Computed values

interstitial H near the interface of SiO2 on Si(001) (model 2), 5.3 Å into the amorphous SiO2 from interface 1, bonded to 1 O at charge +1, bonded to 1 Si at charge -1 | HISS (remark: one site in one model; shallow levels aren't counted; its depth differs with its charge) | ground-state charge state in the p-type limit (E$_{F}$ at the Si VBM): 1 e | stable charge state at the Si CBM: -1 e